First-principles data

1. amorphous SiO₂ with 4.1 OH per 100 Å² of surface, reaction O-[C5H13O2Si]* + HfCp(NMe2)3 → O-Hf(C5H5)(NMe2)2* + [C5H13O2Si]NMe2 (HfCp(NMe2)3 = (cyclopentadienyl)tris(dimethylamido)hafnium) at a full inhibitor layer of trimethoxy(propyl)silane (bound by Si(nPr)(OMe)3 + H* → SiC5H13O2* + CH4O; 2.8 per nm²), less one molecule per cell,, 1.45 nm² periodic slab model: r²SCAN+rVV10 (remark: an unconfirmed saddle; one patch of a glass that a learned potential made; the slab has a lower form) d(Si–N) of the reacting pair at the TS 1.77 Å, d(Hf–O) of the reacting pair at the TS 3.20 Å, d(Si–O) of the reacting pair at the TS 2.46 Å, d(Hf–N) of the reacting pair at the TS 2.48 Å